Simulation summary

At the DFT-r2SCAN level, Ba8ZnCd3 [C2/m] shows an avg. distance from Zn to its 8 NNs of 3.561 Å and an avg. distance from Cd to its 8 NNs of 3.607 Å. At the DFT-r2SCAN level, Cs3Rb3ZnHg2Te3 [Imm2] shows an avg. distance from Zn to its 8 NNs of 3.817 Å. According to DFT-PBEsol, V6Mo3Al2Zn [Immm] has an avg. distance from Zn to its 8 NNs of 2.600 Å.